First-principles data

crystal; space group; functional; net magnetic moment μ [μ_B/atom]
CsKAg; Cmcm; r²SCAN; 0.0
I₂KO₆Rb; #6; r²SCAN; 0.0
Tl2AgCuS2; Pccm; r²SCAN; 0.0
AgLi₂Si₂; #141; r²SCAN; 0.0
Ba₂CaHg; #123; r²SCAN; 0.0
CuNa₂P; #63; r²SCAN+rVV10; 0.0
F₆HfNaRb; #33; r²SCAN; 0.0
Al₂Cu₃Y; #65; r²SCAN; 0.0